intermetallic WCo₃ [I4/mmm] by PBEsol → lattice parameter a 3.550 angstrom, unit cell dimension c 14.23 angstrom, crystallographic density D_x 13.36 g/cm^3, mean nearest-neighbour distance 2.485 angstrom, minimum nearest-neighbour distance 2.479 angstrom
zirconium tantalum molybdenum carbide (Zr₂Ta₂MoC₅) [Imm2], (010) surface plane, film 4.5 angstroms in thickness by vdW-DF3-opt1 (remark: doubtful) → electronic density of states near the Fermi level (within about 0.2 eV) 0.376 states/eV per atom